Calculated properties

r2SCAN gives the (101) surface of Sc$_{3}$Se$_{4}$ in C2/m a surface energy of 0.51 J/m2.
r2SCAN predicts that the (001) surface of ScNb13N in P4/mmm has a surface energy of 1.92 J/m2.
r2SCAN predicts that the (511) surface of Sr$_{4}$LaPt$_{2}$ in C2/c has a surface energy of 0.52 J/m2.
r2SCAN predicts that the (0001) surface of KNb(BO3)2 in R-3 has a surface energy of 0.34 J/m2.
r2SCAN+rVV10 predicts that the (001) surface of CuAu-ordered GaAlAs2 in P-4m2 has a surface energy of 1.09 J/m2.
r2SCAN gives the (001) surface of Sc$_{2}$SbO$_{2}$ in I4/mmm a surface energy of 0.92 J/m2.
r2SCAN gives the (10$\bar{1}$1) surface of AgZn$_{3}$ in R$\bar{3}$m a surface energy of 0.73 J/m2.
r2SCAN predicts that the (102) surface of CuBe$_{2}$AlTe$_{4}$ in I$\bar{4}$ has a surface energy of 0.43 J/m2.
r2SCAN+rVV10 gives the (0001) surface of CsNdCuTe$_{3}$ in R3m a surface energy of 0.36 J/m2.
r2SCAN gives the (010) surface of MgGa$_{2}$SiN$_{4}$ in Pmn2$_{1}$ a surface energy of 1.88 J/m2.
r2SCAN predicts that the (100) surface of LiMgGeSi2N5 in P21 has a surface energy of 1.54 J/m2.
r2SCAN+rVV10 predicts that the (111) surface of KNa$_{2}$As in Fm$\bar{3}$m has a surface energy of 0.41 J/m2.
r2SCAN gives the (001) surface of Zn$_{14}$Ta$_{13}$S$_{15}$ in P$\bar{4}$m2 a surface energy of 0.46 J/m2.
r2SCAN gives the (011) surface of TiSi$_{39}$C$_{40}$ in Pmm2 (remark: may be polar) a surface energy of 3.97 J/m2.
r2SCAN gives the (310) surface of Rh$_{4}$ZnAl$_{3}$ in Im$\bar{3}$m a surface energy of 2.54 J/m2.
r2SCAN predicts that the (10$\bar{1}$1) surface of TiBeGe in P6$_{3}$/mmc has a surface energy of 1.83 J/m2.
r2SCAN gives the (100) surface of Ba$_{4}$Ta$_{6}$O$_{19}$ in I23 a surface energy of 1.01 J/m2.
r2SCAN gives the (010) surface of HgGa$_{2}$SiP$_{4}$ in Pmn2$_{1}$ a surface energy of 0.72 J/m2.
r2SCAN+rVV10 predicts that the (001) surface of LaI2 in I4/mmm has a surface energy of 0.14 J/m2.
r2SCAN predicts that the (11$\bar{2}$1) surface of Mg$_{2}$Zn$_{3}$Ga in P6$_{3}$/mmc has a surface energy of 0.90 J/m2.
r2SCAN predicts that the (101) surface of Cd$_{2}$Ge$_{2}$AsP$_{3}$ in C2 has a surface energy of 0.70 J/m2.
r2SCAN+rVV10 predicts that the (11$\bar{1}$) surface of Li$_{3}$Nd$_{2}$(BO$_{3}$)$_{3}$ in P2$_{1}$/c has a surface energy of 1.07 J/m2.
r2SCAN+rVV10 predicts that the (221) surface of YIr$_{3}$B in Pm$\bar{3}$m has a surface energy of 2.69 J/m2.
r2SCAN+rVV10 predicts that the (100) surface of Nd(OH)2F in P21/m has a surface energy of 0.60 J/m2.
r2SCAN+rVV10 gives the (0001) surface of Ba$_{3}$P in P$\bar{3}$1m a surface energy of 0.34 J/m2.
r2SCAN predicts that the (0001) surface of Sm4Ti3O12 in R-3 has a surface energy of 1.08 J/m2.
r2SCAN gives the (21$\bar{3}$1) surface of V$_{3}$B$_{7}$ in P6/m a surface energy of 2.78 J/m2.
r2SCAN+D4 gives the (0001) surface of Sb4Te3 in R-3m a surface energy of 0.14 J/m2.
r2SCAN predicts that the (100) surface of calcium dioxide in Pa$\bar{3}$ has a surface energy of 0.73 J/m2.
r2SCAN gives the (114) surface of Zr$_{3}$CuAu$_{5}$ in I4mm a surface energy of 1.53 J/m2.
r2SCAN gives the (10$\bar{1}$4) surface of trigonal dititanium carbide in R$\bar{3}$m a surface energy of 2.04 J/m2.
r2SCAN+rVV10 gives the (31$\bar{1}$) surface of tetrafluoromethane phase II a surface energy of 0.10 J/m2.